Computed values

crystal; space group; theory; density ρ [g cm⁻³]; N(EF) [per eV per atom]
Ru2NbGe; I4/mmm; r2SCAN-L; 10.26; 0.43